The reaction [C4H9S]* + WCl5 → Cl* + [C4H9S]WCl4 at a full inhibitor layer of butanethiol (bound by BuSH → C4H9S* + ½ H2; 5.6 per nm²), less one molecule per cell, on bare (100) face of TiN (cell footprint 1.78 nm²) was studied in rev-vdW-DF2//r2SCAN+rVV10 (remark: not checked against measurements; from a constrained structure, not a true saddle; the reference layer relaxed to a lower form; the top may be a constrained point on the way into the layer), where its transition-state level, with the zero of energy at the separated reactants equals 0.41 eV.